Simulation summary

ScRu on AlN(10-10) | r²SCAN with HSE06 band edges (remark: this method failed its lab check) | n-type Schottky barrier height: 2.23 eV | p-type Schottky barrier height: 3.38 eV
Ge(110) with an IrGe overlayer | r²SCAN with HSE06 band edges | n-type Schottky barrier height: 0.70 eV | p-type Schottky barrier height: -0.04 eV
In<sub>2</sub>AsP(110) with an Y<sub>2</sub>Au overlayer | r²SCAN with HSE06 band edges (remark: this method failed its lab check) | n-type Schottky barrier height: -0.12 eV | p-type Schottky barrier height: 0.87 eV
Ir on In2AsP(110) | r²SCAN with HSE06 band edges (remark: this method failed a lab check: a barrier's change between two contacts on one III–V crystal; this method failed a lab check: a barrier's change between two nitrides or other such compounds on Si or Ge) | n-type Schottky barrier height: -0.27 eV | p-type Schottky barrier height: 1.02 eV
Mo<sub>3</sub>Al<sub>2</sub>C(110)/AgCl(110) interface | r²SCAN+rVV10 with HSE06 band edges (remark: this method failed a lab check: a barrier's change between two metals on one substrate) | n-type Schottky barrier height: 1.08 eV | p-type Schottky barrier height: 1.28 eV
Cu on AlGaSb2(110) | r²SCAN with HSE06 band edges (remark: this method failed a lab check: a barrier's change between two contacts on one III–V crystal; this method failed a lab check: a barrier's change between two nitrides or other such compounds on Si or Ge) | n-type Schottky barrier height: 0.39 eV | p-type Schottky barrier height: 0.45 eV
PtSn<sub>2</sub>(111)/SmSI(0001) interface | r²SCAN+rVV10 with HSE06 band edges (remark: this method failed a lab check: a barrier's change between two metals on one substrate; 4f levels left out) | n-type Schottky barrier height: 0.70 eV | p-type Schottky barrier height: 2.48 eV
WC(10-10)/Ca<sub>2</sub>SnO<sub>4</sub>(111) interface | r²SCAN+rVV10 with HSE06 band edges (remark: this method failed a lab check: a barrier's change between two metals on one substrate) | n-type Schottky barrier height: 1.30 eV | p-type Schottky barrier height: 3.17 eV
NiAs on BeTe(001) | r²SCAN with HSE06 band edges (remark: this method failed a lab check: a barrier's change between two contacts on one III–V crystal; this method failed a lab check: a barrier's change between two nitrides or other such compounds on Si or Ge) | n-type Schottky barrier height: 1.95 eV | p-type Schottky barrier height: 0.46 eV
YPt2 on AlGaN2(10-10) | r²SCAN with HSE06 band edges (remark: this method failed its lab check) | n-type Schottky barrier height: 2.47 eV | p-type Schottky barrier height: 1.71 eV
3C-SiC(110) with a TiRe overlayer | r²SCAN with HSE06 band edges (remark: this method failed its lab check) | n-type Schottky barrier height: 0.34 eV | p-type Schottky barrier height: 1.89 eV
VTc(111)/NiBr<sub>2</sub>(0001) interface | r²SCAN+rVV10 with HSE06 band edges (remark: this method failed a lab check: a barrier's change between two metals on one substrate) | n-type Schottky barrier height: 1.05 eV | p-type Schottky barrier height: 2.23 eV
PtSn2 on InAs(001) | r²SCAN with HSE06 band edges (remark: this method failed its lab check) | n-type Schottky barrier height: -0.24 eV | p-type Schottky barrier height: 0.49 eV
Cd(0001)/La<sub>2</sub>Hf<sub>2</sub>O<sub>7</sub>(110) interface | r²SCAN+rVV10 with HSE06 band edges (remark: this method failed a lab check: a barrier's change between two metals on one substrate) | n-type Schottky barrier height: 2.06 eV | p-type Schottky barrier height: 3.84 eV
Pm-3m NbO(110) on Pn-3m Cu2O(110) | r²SCAN+rVV10 with HSE06 band edges (remark: this method failed a lab check: a barrier's change between two metals on one substrate) | n-type Schottky barrier height: 0.36 eV | p-type Schottky barrier height: 1.59 eV
TiSi<sub>2</sub>(010) [Fddd]/InGaZnO<sub>4</sub>(11-20) interface | r²SCAN+rVV10 with HSE06 band edges (remark: this method failed a lab check: a barrier's change between two metals on one substrate) | n-type Schottky barrier height: 0.01 eV | p-type Schottky barrier height: 2.97 eV